DFT results

HSE06 predicts that the AlIn4Sb5(100) surface (#119) (film thickness 6.9 Å) has an E_vac − E_CBM of 4.36 eV. EV93 predicts that the (001) surface of NiTi2O5 (Cmcm) (4.9 Å film) has an E_vac − E_CBM of 3.22 eV. HSE06 gives the CuLi5O4(100) surface (#2) (film thickness 6.6 Å) an E_vac − E_CBM of 2.37 eV. HISS gives the (100) surface of γ-TeO2 (P212121) (6.4 Å film) an E_vac − E_CBM of 3.38 eV.